Within DSH, C$_7$H$_6$Cl$_4$N$_2$O$_2$ in #9 (at 4 gigapascals) is found to have a calculated minimum direct band gap of 5.247 eV. Within r²SCAN, LaYAl2O6 in Imm2 is found to have a first-shell Al bond distance (max.) of 1.923 Å. MgTi$_2$O$_4$ in #63 ((001) in-plane biaxial strain of -1.5%) was studied in LDA, where its mean density of states in a window of roughly ±0.4 eV centred on E$_F$ equals 0.396 states/eV per atom. C$_8$H$_2$Cl$_4$O$_4$ in #12 (using the C$_8$H$_2$Br$_4$O$_4$ cell parameters) was studied in rVV10, where its minimum optical phonon frequency ω$_{min}$ at the Γ point (imaginary modes negative) equals 38.88 cm⁻¹. AgBGe$_4$N$_4$ in #215 was studied in r²SCAN, where its cell volume per atom equals 30 Å³ per atom. Within r²SCAN, ordered PbS$_{0.625}$Se$_{0.125}$Te$_{0.25}$ in #10 (ε_[001] = +3%, uniaxial) is found to have a calculated E$_g$ of 0.3 eV. Within LDA, cesium hexachloroniobate(V) in #216 is found to have a formation energy per atom of -2.0 eV/atom. Within HSE06+D3(BJ), C$_{20}$H$_{14}$N$_2$S$_6$ in #14 (at 4.5 gigapascals) is found to have a calculated E$_g$ of 1.2 eV. Within SCAN+rVV10, TaRhCu$_4$ in #216 is found to have a cell volume per atom of 12 Å³ per atom. Within HSE, AgAlSeSO$_8$ in #12 (0% unlike-species pairs, C2/m ordering) is found to have a formation energy per atom of -1.4 eV/atom. Within MGGAC, Li3YAs2 in P-3m1 is found to have a m$_h$* (harmonic average over directions) of 0.340 mₑ. Within mBEEF, MnGa$_2$Al$_6$ in #189 is found to have a formation energy per atom of -0.1 eV/atom.